First-principles data

- Ce<sub>2</sub>CdN<sub>2</sub>Se<sub>2</sub> [P4<sub>2</sub>/nmc]: r2SCAN+rVV10 formation enthalpy -1.6 eV atom⁻¹
- NaTlTeSe<sub>2</sub> [Cmc2<sub>1</sub>]: r2SCAN+rVV10 formation enthalpy -0.5 eV atom⁻¹
- MnTc2O4 [Fd-3m]: r2SCAN+U formation enthalpy -1.5 eV atom⁻¹
- BaAlPa<sub>2</sub>N<sub>5</sub> [Immm]: r²SCAN formation enthalpy -1.7 eV atom⁻¹
- CaMo2O4 [I41/amd]: r2SCAN+U formation enthalpy -2.4 eV atom⁻¹
- Zr<sub>2</sub>Pt<sub>5</sub>In<sub>4</sub> [P3m1], treated as non-magnetic: r²SCAN formation enthalpy -0.8 eV atom⁻¹
- SeO2 [Pm]: r2SCAN+rVV10 formation enthalpy -0.7 eV atom⁻¹ [expt.: SeO2 (P42/mbc): formation enthalpy = -230 kJ/mol (298 K)]
- SrAgO2 [P4/mmm]: r²SCAN formation enthalpy -1.7 eV atom⁻¹
- SrAgSb [P63/mmc]: GGA-PBE formation enthalpy -0.8 eV atom⁻¹
- Gd<sub>2</sub>SnI<sub>2</sub> [P-3m1]: r2SCAN+rVV10 formation enthalpy -1.3 eV atom⁻¹
- NaOH [C2/c]: GGA-PBE formation enthalpy -1.3 eV atom⁻¹ [expt.: NaOH (α, Cmcm): formation enthalpy = -426.6 kJ/mol (298 K)]
- C5H4Se3 [Cmc21]: r2SCAN+D4 formation enthalpy 0.1 eV atom⁻¹